Computed values

Formula & System & Theory & Remark & Result \\
\hline
V_As defect in the vicinity of the interface between HfO2 and the In-terminated (001) surface of InAs & distance into InAs from interface 1 of 1.9 Å, interface 1 being the upper (001) face of InAs with cation termination, against HfO2, neighbours 4 In & DFT-HSE06 & one site in one model; one charge is only metastable; includes a wider rearrangement of the stack; not converged with the cell's size; this method missed its lab check & thermodynamic charge transition level ε(-1/-3) referenced to the InAs valence band maximum 1.09 eV; CTL (-1/-3) depth below the InAs CBM -0.84 eV; thermodynamic charge-state transition energy (-1/-3) measured from the valence band top of amorphous HfO2 3.57 eV; trap depth below the conduction band of amorphous HfO2, -1/-3 transition 1.99 eV; thermodynamic charge transition level ε(-2/-3) referenced to the InAs valence band maximum 0.93 eV; CTL (-2/-3) depth below the InAs CBM -0.69 eV \\
undercoordinated In with one dangling bond, two bonds to As and one to O near the interface of Al2O3-capped, In-terminated InAs(001) & 0.5 Å inside InAs from interface 2, where its bottom cation-terminated (001) surface meets Al2O3 & DFT-HSE06 & one site in one model; one charge is only metastable; a nearby site is lower; a lower state of another sort isn't counted; this method failed its lab check on Si and SiC & thermodynamic charge transition level ε(+1/0) referenced to the InAs valence band maximum 1.07 eV; CTL (+1/0) depth below the InAs CBM -0.83 eV; thermodynamic charge-state transition energy (+1/0) measured from the valence band top of amorphous Al2O3 2.90 eV; trap depth below the conduction band of amorphous Al2O3, +1/0 transition 2.54 eV \\